Simulation summary

* tetragonal Al₂Cu₄NbTi in P4/mmm, +2% biaxial strain parallel to (001), zero out-of-plane strain: PBEsol density of states within about 0.4 eV of the Fermi level 0.615 states/eV per atom, spin polarisation near the Fermi level 1.52 %, largest spin moment on one atom 0.499 μB, mean in-plane stress, positive in tension 5.635 GPa
* triclinic C₈H₆N₂O₂Te₄ in P1̄, biaxial ε∥ = -2%, (010) plane: r2SCAN+D3(BJ) density of states within about 0.4 eV of the Fermi level 0.084 states/eV per atom